Simulation summary

formula  symmetry  theory  volume per atom [Å3/atom]
HfZrTiMnAl3  P3m1  SevenNet-l3i5 (machine-learned potential)  17.5